First-principles data

formula, symmetry, system, functional, "net atomic charge of Co from Bader analysis, defect charge state +2 [e]", "net atomic charge of Co from Bader analysis, defect charge state +1 [e]", "net atomic charge of Co from Bader analysis, defect charge state 0 [e]"
orthorhombic ZnMgO2, Pmc21, "Co interstitial (Co_i), alloy with ordered site occupancies", r2SCAN, 1.21, 0.67, 0.33